Computed values

a parallel bilayer of InSe in AbbA BccB stacking (sites lettered from the bottom, anions in capitals, in an applied vertical field D/ε0, positive upward, atoms held fixed, steps are vacuum above minus below, without the applied field's own drop) was studied in rev-vdW-DF2 (remark: not checked against measurements), where its electrostatic potential jump at a displacement field of 2 V/nm equals 2958.8 mV. Within HSE06 on r2SCAN geometries, an In atom (bonded to 6 O; 2.34 Å from the defect) at interstitial H (charge +1; as a hydroxyl; nearest metals In at 2.3 Å, Zn at 2.5 Å, In at 2.6 Å, In at 2.6 Å and In at 2.9 Å) in amorphous In-Zn oxide (In:Zn = 1:1) (remark: such values missed their lab check, which had only other elements; a learned potential made the glass) is found to have a nuclear quadrupole interaction constant C_Q(¹¹⁵In) of -111 MHz. The removal of one surface atom as AlH3(g) on initially clean NiAl(110) after adsorption of 8.7 H atoms per nm² (0.92 nm² cell) was studied in RPBE//r2SCAN+rVV10 (remark: not checked against measurements; an upper bound), where its E_removal (easiest site found, any ligands from the surface) equals 3.60 eV. Within CCSD(T)//ωB97X-D3(BJ), dissociative electron ionisation of an isolated (SiF3)2O molecule giving neutral SiF3OSiF2, F⁺ and 2 outgoing electrons (parent molecule: hexafluorodisiloxane) (remark: not checked against measurements) is found to have a reaction threshold energy from thermochemistry at 0 K of 24.42 eV. Pca2₁ HfO2 with 18.8% Yb on cation sites, compensated by vacancies on 4.69% of O sites (stress-free, one quasi-random Hf26Yb6O61 cell, single domain, axis 1 the long one and 3 along the polarization as counted from fluorite) was studied in DFT-PBEsol (remark: not checked against measurements; the polar phase is strongly distorted; a more distorted form of the stress-free polar phase is lower), where its piezo coefficient d33 equals 0.4 pm/V, its piezo coefficient d31 equals 4.0 pm/V, its piezo coefficient d32 equals -1.5 pm/V, its piezo coefficient d15 equals 7.8 pm/V, its piezo coefficient d24 equals 15.4 pm/V and its effective piezoelectric coefficient d33,f of a clamped film along c equals 0.91 pm/V. A Ga atom (bonded to 4 O; 3.58 Å from the defect) at an O vacancy (charge +2; the missing O was bonded to 3 In; nearest metals In at 2.3 Å, In at 2.6 Å, In at 2.7 Å, Ga at 2.8 Å and Ga at 3.1 Å) in a-InGaZnO4 (cooling rate 3 K/ps) was studied in LAK on r2SCAN geometries (remark: such values missed their lab check; a learned potential made the glass), where its quadrupole interaction constant C_Q of the ⁷¹Ga nucleus equals -14.0 MHz. the surface reaction CH3NH_ads → CH2NH_ads + H_ads on Al3Sc(111), Al/Sc termination was studied in r2SCAN+rVV10//rev-vdW-DF2 (remark: the same calculation in rev-vdW-DF2 missed its lab check), where its forward activation barrier from the adsorbed reactant equals 1.00 eV. F_{C} in 4H-SiC (on the quasi-cubic site of C, net spin 1 μB at charge +2 and 0 μB at charge +1) was studied in HISS (remark: one charge is never the lowest (negative U); from an extrapolated curve; such barriers missed their lab check, and real ones can be far lower), where its classical thermal barrier for hole capture from the 1D configuration-coordinate model, starting charge state +1 equals 0.01 eV. Within DFT-r2SCAN, interstitial B at the perfect screw dislocation in Si (space group Fd-3m) (Burgers vector 1/2⟨110⟩, line along ⟨110⟩, core structure: glide set, reconstructed with a double period, one defect per 15.4 Å of line) (remark: this method missed its lab check) is found to have an Eb to the dislocation (Eb > 0 attractive), EF − E_VBM = 0.21 eV of 1.95 eV and an Eb to the dislocation (Eb > 0 attractive), EF − E_VBM = 0.57 eV of 2.67 eV. Within ωB97M(2)//PBE0-D3(BJ), the gas-phase reaction Zn(NEtMe)2 + H2S → Zn(NEtMe)(SH) + HNEtMe (remark: not checked against measurements; the reactants first form a complex; the barrier from the reactants' complex may be much higher) is found to have a ΔH^‡ at 298 K for one step, referenced to isolated reactants of -11.4 kJ mol⁻¹. TiO2 in the anatase structure ((100) film at -2% biaxial strain, space group Imma, the ideal anatase cell's axes) was studied in DFT-PBEsol (remark: the same calculation in r2SCAN+rVV10 missed its lab check; r2SCAN+rVV10 missed a lab check of how strain shifts anatase's soft mode), where its soft-mode frequency ωs in the a direction equals 178 cm^-1, its soft-mode frequency along the b axis equals 269 cm^-1, its wavenumber of the soft transverse optical phonon polarised along c equals 350 cm^-1, its soft-mode fraction of the ionic dielectric constant along a equals 0.89, its fraction of the b-axis ionic permittivity due to the soft mode equals 0.66 and its ratio of the soft-mode dielectric strength to the ionic permittivity along c equals 0.99. Interstitial P diffusion in TiAl (space group P4/mmm) (in the fastest direction, along [001], under 1 bar of P2, as if the solution stayed dilute and no compound formed) was studied in r2SCAN+rVV10 + harmonic transition-state theory on rescaled r2SCAN geometries and vibrations (remark: not checked against measurements; run without spin, though r2SCAN would give the crystal moments), where its common logarithm of the permeability coefficient in atoms per metre per second at 100 °C equals -3.1, its common logarithm of the permeability coefficient in atoms per metre per second at 400 °C equals 6.4 and its common logarithm of the permeability coefficient in atoms per metre per second at 800 °C equals 10.8. the gas-phase dissociation Nb(SH)3 → Nb(SH)2 + SH was studied in CCSD(T)//ωB97X-D3(BJ) (remark: not checked against measurements; the neutral has a lower form), where its bond dissociation energy (BDE) at 0 K equals 3.54 eV. Within rev-vdW-DF2 on r2SCAN+rVV10 geometries, one W atom on free-standing graphene with a divacancy (remark: the same calculation in r2SCAN+rVV10 missed its lab check) is found to have an adsorption energy at the most stable site, relative to the isolated atom (positive = bound) of 8.56 eV, a transition-state energy relative to the isolated atom, for passage through the sheet of -6.77 eV, a ΔE at the most stable site, relative to an adatom on the defect-free sheet of -7.89 eV and an energy difference between the penetration transition state and an adatom on the pristine sheet, positive if the transition state is higher of -6.10 eV. The etch step (*O)3Si(CH3) + HF(g) + HF(g) → (*O)3SiF + CH4(g) + HF(g) (HF replacing CH3, with a second HF as the proton's relay) on amorphous SiO2 with 4.1 Si-CH3 per nm² (at the Si that starts bonded to O at 1.61, O at 1.64, O at 1.66 and C at 1.84 Å, whose 1.84 Å bond breaks, 1.45 nm² cell) was studied in r2SCAN+rVV10 (remark: not checked against measurements; one patch of a glass that a learned potential made; one site of one small amorphous model), where its E_coads (both molecules before reaction, negative when bound) equals -0.99 eV. atomic F adsorbed on Si-terminated C54-TiSi2(111) was studied in detailed balance with unit sticking on r2SCAN+rVV10//rev-vdW-DF2 (remark: the same calculation in rev-vdW-DF2 missed its lab check on binding energies), where its log10 of the desorption rate constant in s⁻¹ at 200 °C equals -36.7, its log10 of the desorption rate constant in s⁻¹ at 300 °C equals -27.8 and its log10 of the desorption rate constant in s⁻¹ at 400 °C equals -21.6. The reaction Zr(NMe2)4 → C8H23N4Zr* + H* (by C-H scission, on the surface's metal atoms; Zr(NMe2)4 = tetrakis(dimethylamido)zirconium) at a full inhibitor layer of bis(dimethylamino)dimethylsilane (bound by SiMe2(NMe2)2 → SiC4H12N* + C2H6N*; 1.1 per nm²), less one molecule per cell, on clean TiN(100) (1.78 nm² cell) was studied in optB88-vdW//r2SCAN+rVV10 (remark: not checked against measurements; its electronic state is in doubt), where its transition-state level, with the zero of energy at the separated reactants equals -1.63 eV, its transition-state energy relative to the adsorbed state equals 1.42 eV, its shift of the transition-state energy by the inhibitor, inhibited less uninhibited surface, each at its best site equals 0.36 eV and its reaction energy before product desorption, relative to the separated reactants equals -2.39 eV. a lone Ru adatom on Ru(0001) precovered with 0.25 ML of S was studied in transition-state theory on RPBE with r2SCAN+rVV10's prefactor (remark: not checked against measurements; functionals disagree on its spin; the added element's arrangement is assumed), where its site-to-site jump frequency per path along the easiest direction at 25 °C equals 220 s⁻¹, its site-to-site jump frequency per path along the easiest direction at 100 °C equals 24000 s⁻¹, its site-to-site jump frequency per path along the easiest direction at 250 °C equals 5e+06 s⁻¹ and its site-to-site jump frequency per path along the easiest direction at 400 °C equals 9.6e+07 s⁻¹. Within HSE06+D3(BJ)//r2SCAN+rVV10, a single Ir adatom on bare MgO(100) (remark: the same calculation in r2SCAN+rVV10 missed its lab check on metal adatoms) is found to have an adsorption energy referenced to the isolated gas-phase atom (negative if bound) of -2.062 eV. Interstitial H next to interstitial H in monoclinic ZrO2 (space group P21/c) (charge +1, spin 1/2, about C1 symmetry) was studied in DFT-HSE06 (remark: this charge is never the stable one), where its total net spin on hydrogen atoms equals 0.01 electrons, its total net spin on oxygen atoms equals 0.29 electrons and its total net spin on zirconium atoms equals 0.69 electrons. non-polar orthorhombic (Pbcn) Hf0.5Zr0.5O2 with Lu on 6.25% of the cation sites and Ta on 6.25% of the cation sites (stress-free, one quasi-random Hf14Zr14Lu2Ta2O64 cell) was studied in r2SCAN+rVV10 (remark: not checked against measurements), where its relative energy with respect to the ferroelectric Pca2_1 phase equals 79.6 meV per formula unit. Within ωB97X-D3(BJ), NbCl5 + SiCl3 → NbCl4 + SiCl4 (abstraction, gas phase) is found to have a reaction entropy change ΔS at 298 K and a pressure of 1 bar of -3.0 J/(mol K) and a ΔZPE_rxn of 1.3 kJ mol⁻¹. Within PBE0-D3(BJ)//ωB97X-D3(BJ), the gas-phase dissociation Zn(SiMe3)2 → Zn(SiMe3) + SiMe3 (remark: not checked against measurements) is found to have a bond dissociation energy (BDE) at 0 K of 2.58 eV. Within rev-vdW-DF2//r2SCAN+rVV10, the reaction GeH4(g) + Cl* → GeH3* + HCl(g) (exchange with a surface group; the two bonds swap partners) at a surface Ge atom next to Si on Si(001)-2x1:Cl (2.36 nm² cell) (remark: not checked against measurements) is found to have an adsorption energy before reaction (negative if bound) of -0.13 eV, an overall reaction energy, from separated reactants to separated products of 0.07 eV and an energy change from separated reactants to products still adsorbed on the surface of 0.24 eV.